Calculated properties

crystal & symmetry & case & functional & remark & result \\
\hline
N on O's site near the interface of Al2O3 on Al0.25Ga0.75N(0001) & - & 1.0 Å into the amorphous Al2O3 from interface 1, the Ga face, (0001), of Al0.25Ga0.75N against Al2O3, at a site bonded to 2 Al + 1 Ga & HSE & one site in one model; includes a wider rearrangement of the stack; not converged with the cell's size; this method missed its lab check & effective electron correlation energy, U_eff, of the defect in charge state +1 -0.60 eV \\
diamond(111) surface with a full monolayer of H, one per top C atom & - & etch step (*C)3CH + H(g) → (*C)2CH2 + *C• (H• breaking the C-C back bond), computational cell spanning 0.88 nm² in the surface plane & r2SCAN+rVV10 & - & change in outward dipole moment per cell from the initial surface to the transition state -0.06 e Å; change in surface-normal dipole per cell with products adsorbed vs. the pre-reaction surface (outward positive) -0.01 e Å \\
amorphous InGaZnO_x (In/Ga/Zn molar ratio 2/3/1) & - & O atom (bonded to 3 Ga at 1.86 to 1.89 Å), melt-quench model no. 3, without defects & r2SCAN with semicore states & such values missed their lab check; a learned potential made the glass & ¹⁷O quadrupolar coupling constant C_Q 5.20 MHz \\
an O vacancy near the interface of amorphous Y2O3 on amorphous SiO2 & - & 1.3 Å into the amorphous Y2O3 from interface 1, total charge 0, reaction: among the atoms of the O vacancy + H2, a step that breaks Y-O, Y-H, Y-O and Y-H and forms Y-H, Y-O, Y-H and Y-H & r²SCAN & one path at one site in one model; a more direct path may be much lower; an end point may not be fully relaxed; more than one step, with one saddle converged; not checked against measurements & activation barrier in the forward direction 1.37 eV \\
3C-SiC (space group F-43m) doped with 1.5×10²¹ cm⁻³ Pb occupying 3.12% of the Si sites & - & without spin-orbit coupling, periodic arrangement of neutral dopant atoms, undoped bulk r2SCAN cell dimensions & TASK on r2SCAN geometries & not checked against measurements & conduction-band velocity normalised to the undoped value, after correction for supercell folding, at the energy to which one electron per dopant would fill the band 0.98; Bloch character of the unfolded conduction band at the filling level for one electron per dopant atom 93 %; lead admixture in the conduction band at the level reached if each dopant gave one electron 2.3 %; projected weight of the undoped conduction band on the atom to be replaced, at the level one electron per dopant would reach 2.3 % \\
Cu & Fm-3m & free-standing 1.24 nm thick (111) film, 6 atomic layers, with 9 Cl atoms/nm² adsorbed in an ordered layer on the top face, 300 K, current along [1-21] & RPBE on rescaled r2SCAN geometries & not checked against measurements; the adsorbed atoms are so close that they probably repel and overlap & Sharvin conductance per width G_Sh/W at a Fermi-level offset of -0.2 eV 16.9 G₀/nm; Sharvin conductance per width G_Sh/W at a Fermi-level offset of -0.1 eV 17.2 G₀/nm; Sharvin conductance per width G_Sh/W at a Fermi-level offset of +0.1 eV 16.2 G₀/nm; Sharvin conductance per width G_Sh/W at a Fermi-level offset of +0.2 eV 16.9 G₀/nm \\
aqueous Si-N scission with OH⁻ as the etching species (SiF₃-NHCH₃ cluster for SiCN) & - & 1 M etchant, 3 more waters treated explicitly, associative channel & PBE0-D3(BJ)/SMD//B3LYP-D4 & this method missed its lab check & ΔG_RC relative to isolated reactants (T = 25 °C) 35.1 kJ/mol; G(TS1) − G(separated reactants) for Si–O formation at 25 °C 41.4 kJ/mol; relative free energy ΔG of the adduct IM1 at 25 °C (separated reactants taken as zero) 13.5 kJ/mol; Gibbs free energy of the second intermediate (adduct) relative to the separated reactants at 25 °C -59.8 kJ/mol; Gibbs free energy of TS3 (3 H transfers) relative to the separated reactants at 25 °C -28.0 kJ/mol; Gibbs free energy of the third intermediate (adduct) relative to the separated reactants at 25 °C -68.8 kJ/mol \\
amorphous HfO2 on amorphous Al2O3 & - & O atom (bonded to 1 H at 1.01 Å, 1 Al at 1.88 Å and 2 Hf at 2.33 to 2.47 Å; bonded to the added H; 1.1 Å into the amorphous HfO2 from the interface) at interstitial H (charge +1; 0.7 Å into the amorphous HfO2 from the interface) in a stack & HSE06 ΔSCF & atoms' shifts narrowly missed their lab check; one small model of the interface; includes a wider rearrangement of the stack & O 1s XPS peak shift toward higher binding energy from the average position inside the amorphous HfO₂ before the defect is introduced 2.04 eV \\